Q: What does MACE-MPA-0 (machine-learned potential) give for the erbium tin germanide ErSnGe in #63?
A: The formation energy per atom is -0.6 eV per atom.

Q: What does r²SCAN give for a neutral Pt antisite on the Al site in intermetallic RuPtNi2Al4 in #123 (relative to the pure elements, supercell of 32 atoms)?
A: The formation energy is 1.1 eV.

Q: What does HSE06 give for the (100) face of intermetallic CaHf2Ir2 in #139 (8.8 Å slab)?
A: The electronic DOS in a window of about ±0.2 eV centered on the Fermi energy is 0.666 states/eV per atom.

Q: What does HSE06 give for the (001) face of barium chromate(VI) in #63 (11.9 Å slab)?
A: The EA is 3.9 eV.

Q: What does GGA-PBEsol give for the nickel lead platinum oxide Ni2PbPtO6 in #146?
A: The electronic DOS in a window of about ±0.4 eV centered on the Fermi energy is 0.403 states/eV per atom, the spin polarization P close to the Fermi level is -29.02 % and the maximum spin magnetic moment on a single atom is 1.240 Bohr magnetons.

Q: What does HSE06+D3 give for a freestanding sheet of TeSe2 in #12 (3-layer slab)?
A: The VBM depth below vacuum is 5.3 eV.

Task: estimate the GGA-PBEsol result for the (100) surface of Rb3NiO2 in P42/mnm (12.5 Å film).
Answer: magnetization M 0.2 μB/atom

Q: What does r²SCAN give for the (100) face of intermetallic PdZn3 in #139 (7.4 Å slab)?
A: The mean NN distance is 2.604 Å, the film thickness measured between the outermost atomic centers is 5.609 Å and the shortest interatomic distance is 2.547 Å.

Q: What does GGA-PBEsol give for the vanadium tungsten germanide V2WGe6 in #21?
A: The electronic DOS in a window of about ±0.4 eV centered on the Fermi energy is 0.468 states/eV per atom.

Task: estimate the mBEEF result for a (100)-oriented slab of intermetallic Y8Ag2Ga (thickness: approx. 8 Å, indexing: ordered cell, substitution: Li for outermost Ag).
Answer: electronic DOS in a window of about ±0.2 eV centered on the Fermi energy 1.187 states/eV per atom

Q: What does r²SCAN give for the (11-20) face of barium niobium rhodium oxide BaNbRhO6 in #149 (7.9 Å slab)?
A: The EA is 5.6 eV.

Task: estimate the GGA-PBEsol result for Zr2MoN3 in C2/m.
Answer: formation energy per atom -1.4 eV per atom

Task: estimate the BEEF-vdW result for intermetallic Fe2CoNi in #47.
Answer: magnetization M 1.8 μB/atom

Task: estimate the HSE06 result for the (10-10) face of hafnium rhodium germanide HfRhGe in #189 (5.7 Å slab).
Answer: WF 4.0 eV

Task: estimate the HSE06 result for the (101) surface of MnCo4 in I4/m (8.7 Å film) (remark: doubtful: it includes the strain energy of another functional's geometry).
Answer: surface energy per unit area 2.3 J/m²

Task: estimate the HISS result for a sheet of PbMn2Br6 in C2/m (2 layers).
Answer: VBM depth below vacuum 7.7 eV

Task: estimate the GGA-PBEsol result for Fe substituting for Cu (site 2 of 2) in BaSrCu in P1 (1 in 12) (remark: doubtful: the moment doesn't fit the electron count, so bands are partly filled on this k-mesh).
Answer: theoretical occupied-unoccupied gap 0.000 eV

Q: What does r²SCAN give for ordered MgSe0.6S0.2Te0.2 in #8?
A: The theoretical energy gap is 2.2 eV.

Task: estimate the HSE06 result for Ag substituting for Ta in TaPd2 in Immm (1 in 9).
Answer: electronic DOS in a window of about ±0.4 eV centered on the Fermi energy 0.424 states/eV per atom

Task: estimate the BEEF-vdW result for Cu on the Zn site in intermetallic Sc2RuZn4 in #129 (substituted fraction x = 1/16).
Answer: electronic DOS in a window of about ±0.4 eV centered on the Fermi energy 0.422 states/eV per atom

Q: What does HSE12+SOC give for the (110) face of intermetallic MgYAuAg in #216 (9.7 Å slab)?
A: The WF is 3.3 eV.

Q: What does r²SCAN give for In on the Al site in intermetallic LaZnAl in #129 (substituted fraction x = 1/8)?
A: The electronic DOS in a window of about ±0.4 eV centered on the Fermi energy is 0.721 states/eV per atom.

Q: What does MACE-MPA-0 (machine-learned potential) give for the iron nickel boride Fe5Ni3B4 in #38?
A: The polycrystalline shear modulus in the Voigt-Reuss-Hill approximation is 121.8 GPa, the polycrystalline Young's modulus (Hill) is 309.2 GPa, the highest phonon frequency at q = 0 for the cell used in the calculation is 524.3 cm-1, the Hill-averaged Poisson ratio is 0.270, the speed of sound (longitudinal, polycrystalline) is 7.077 km s⁻¹ and the S-wave velocity of the polycrystalline material is 3.972 km s⁻¹.

Task: estimate the r²SCAN result for the (100) face of intermetallic CoAgAl2 in #119 (9.1 Å slab).
Answer: WF 4.5 eV

Task: estimate the r2SCAN+rVV10 result for ordered Ba0.5Ca0.5P in #187.
Answer: theoretical energy gap 0.5 eV

Q: What does SevenNet-l3i5+D3(BJ) (machine-learned potential) give for the potassium nickel chloride K2NiCl5 in #107?
A: The formation energy per atom is -1.3 eV per atom.

Task: estimate the r²SCAN result for the (100) face of magnesium lead sulfide MgPbS2 in #12 (22.5 Å slab).
Answer: surface energy per unit area 0.2 J/m²

Q: What does GGA-PBEsol give for chalcopyrite ZnSiSb2?
A: The electron band mass is 0.15 m_0.

Q: What does r²SCAN give for the (100) face of Pb6S5Te in #12 (10.4 Å slab)?
A: The theoretical energy gap is 1.1 eV.

Q: What does HSE06 give for H on the O site (next to 2 Ga and 1 Ta) in wolframite-type gallium orthotantalate (substituted fraction x = 1/16) (remark: doubtful: differences from other cells or methods may come from unequal k-meshes, smearings or other settings)?
A: The maximum spin magnetic moment on a single atom is 0.319 Bohr magnetons.

Q: What does PBEsol+DMFT give for a (100) film of ZrCoBC (about 10 Å thick (on the ordered crystal's own axes), with Pt for the outermost Co)?
A: The max. long-lived d moment (PM state) is 0.105 Bohr magnetons, the maximum instantaneous local moment of a d shell is 1.409 Bohr magnetons and the effective mass enhancement is 1.102.

Q: What does r²SCAN give for ordered CdS0.5Te0.5 in #26?
A: The theoretical energy gap is 1.1 eV.